Computed values

CaReO₃ [No. 63] | DFT-r2SCAN | mean atomic volume 13.8 A^3/atom